Calculated properties

formula & symmetry & system & method & remark & result \\
\hline
ScB5N6 & P3m1 & - & rev-vdW-DF2 & doubtful: the average over energy may be far from the value at the Fermi level itself, and can even change the other way & density of states within about 0.4 eV of the Fermi level 0.105 states/eV per atom \\
Co₅Fe₆Ni & Pmmm, orthorhombic & [010] axis strained uniaxially by -1.6% & DFT-PBE & - & density of states within about 0.4 eV of the Fermi level 0.844 states/eV per atom; spin polarisation near the Fermi level -61.78 %; largest spin moment on one atom 2.805 μB; energy relative to the unstrained cell 1.190 meV/atom; uniaxial stress, positive in tension -2.147 GPa \\
C₂TaW₃ & P6₃/mmc, hexagonal & - & DFT (r2SCAN) & - & density of states within about 0.4 eV of the Fermi level 0.600 states/eV per atom \\
HfZr2N3 & Cmmm & - & DFT (r2SCAN) & - & density of states within about 0.4 eV of the Fermi level 0.301 states/eV per atom \\